DFT results

When CF3COOH adsorbed on α-quartz SiO2(0001) with 9.7 geminal silanols per nm² (coverage 0.70 per nm², intact) is calculated with r2SCAN+rVV10 (remark: this method missed its lab check), the adsorbate binding energy E$_b$ (more negative = stronger binding) is -0.64 eV.